Calculated properties

compound & system & theory & remark & desorption energy of the volatile etch product [eV] \\
\hline
beta-ZrF$_4$ (100) & reaction ZrBr3* + F* → Zr vacancy + ZrFBr3(g) at a top Zr atom (originally bonded to 6 F), cell area 1.54 nm² & RPBE//r²SCAN+rVV10 & not checked against measurements; a state may be metastable & -0.70 \\
chlorinated monoclinic HfO2(-111), with 9.2 Cl per nm² & reaction Hf(NMe2)4* → Hf vacancy + Hf(NMe2)4(g) at a top Hf atom (originally bonded to 4 O and 3 Cl), 1.31 nm² cell & HSE06-D3(BJ)//r²SCAN+rVV10 & not checked against measurements; a state may be metastable; includes the strain of a crowded layer; may include a rearrangement of the surface & 1.21 \\
fluorinated α-Al$_2$O$_3$(0001), θ(F) = 15.3 nm⁻² & reaction Al(NMe2)2* + F* → Al vacancy + AlF(NMe2)2(g) at a top Al atom (originally bonded to 3 O and 3 F), cell area 1.37 nm² & RPBE//r²SCAN+rVV10 & not checked against measurements; a state may be metastable & -0.18 \\
beta-ZrF$_4$ ($\bar{1}$11) & reaction Zr(HCOO)2* + 2 F* → Zr vacancy + ZrF2(HCOO)2(g) at a top Zr atom (originally bonded to 6 F), cell area 1.80 nm² & r²SCAN+rVV10 & not checked against measurements & 3.04 \\
F-terminated wurtzite ZnO(10$\bar{1}$0) with 11.9 F/nm² & reaction Zn(hfac)2* → Zn vacancy + Zn(hfac)2(g) at a top Zn atom (originally bonded to 4 F and 1 O), cell area 1.34 nm² & ωB97M-V//r²SCAN+rVV10 & not checked against measurements; a structure isn't fully relaxed; the surface is metastable, as it has a lower form & 2.37 \\
α-AlF3(01-12) at its fivefold site & reaction Al(NMe3)2* + 3 F* → Al vacancy + AlF3(NMe3)2(g) at a top Al atom (originally bonded to 5 F), 1.92 nm² cell & r²SCAN+rVV10 & not checked against measurements; a state may be metastable & 3.05 \\
MgCl2(10-14) & reaction MgI2* → Mg vacancy + MgI2(g) at a top Mg atom (originally bonded to 5 Cl), 1.56 nm² cell & rev-vdW-DF2//r²SCAN+rVV10 & not checked against measurements & 2.63 \\
MgF2(110) & reaction Mg(CO)* + 2 F* → Mg vacancy + MgF2(CO)(g) at a top Mg atom (originally bonded to 5 F), 1.58 nm² cell & ωB97M-V//r²SCAN+rVV10 & not checked against measurements & 6.06 \\
NiCl$_2$(10$\bar{1}$4) with a single NiCl$_2$ unit added & reaction Ni(acac)* + Cl* → NiCl(acac)(g) at the added Ni atom (originally bonded to 4 Cl), cell area 1.44 nm² & rev-vdW-DF2//r²SCAN+rVV10 & not checked against measurements & 1.48 \\
fluorinated rutile SnO$_2$(110) slab with 9.3 surface F per nm² & reaction Sn(HCOO)2* + 2 F* → Sn vacancy + SnF2(HCOO)2(g) at a top Sn atom (originally bonded to 5 O and 1 F), cell area 1.29 nm² & rev-vdW-DF2//r²SCAN+rVV10 & not checked against measurements; a state may be metastable; sensitive to the slab's thickness & 3.31 \\
fluorinated β-Ga$_2$O$_3$(010), θ(F) = 11.6 nm⁻² & reaction Ga(HCOO)* + 2 F* → Ga vacancy + GaF2(HCOO)(g) at a top Ga atom (originally bonded to 3 F and 2 O), cell area 1.37 nm² & rev-vdW-DF2//r²SCAN+rVV10 & not checked against measurements; the surface is metastable, as it has a lower form & 4.49 \\
fluorine-terminated m-ZrO$_2$($\bar{1}$11) with a F surface density of 18.0 nm⁻² & reaction ZrI4* → Zr vacancy + ZrI4(g) at a top Zr atom (originally bonded to already come out onto the surface, 6.4 Å from its site, and has 6 F), rebuilt surface structure, A$_{cell}$ = 1.33 nm² & RPBE//r²SCAN+rVV10 & not checked against measurements; a state may be metastable; includes a rearrangement of the surface; the surface has many rebuilt forms, and lower ones may exist; the surface is metastable, as it has a lower form & -0.05 \\